Computed values

At the rev-vdW-DF2 level, an ordered monolayer of the thiol C11H24OS (R-SH → RS* + H*, R = 11-hydroxyundecyl, H* on a surface anion) on pristine AlN(10-10) (2-molecule cell, 4.32 molecules/nm²) (remark: not checked against measurements) shows a per-molecule reaction energy ΔEr (from the uncoated surface and gaseous reactant, ΔEr < 0 favorable) of -3.92 eV and an energy change per unit area on reaction of the gas with the uncoated surface (negative if energy is released) of -16.9 eV/nm².
According to optB88-vdW on rev-vdW-DF2 geometries, an ordered monolayer of the thiol C11H22S (R-SH → RS* + ½ H2, R = undec-10-enyl) on pristine Ir(111) (1-molecule cell, 5.24 molecules/nm²) (remark: not checked against measurements; a thicker slab probably binds a little more strongly) has a per-molecule reaction energy ΔEr (from the uncoated surface and gaseous reactant, ΔEr < 0 favorable) of -2.64 eV.